Simulation summary

| compound | space group | system | theory | lowest optical phonon at the zone centre (negative if imaginary) [cm⁻¹] |
|---|---|---|---|---|
| Cu2ZnSnS4 | I-4 | +2% uniaxial strain along [001] | HSE12s | 76.03 |
| AuGeAs2 | C2/m | +3% biaxial strain in the (100) plane, other dimensions held | MACE-MPA-0 (machine-learned potential) | 48.96 |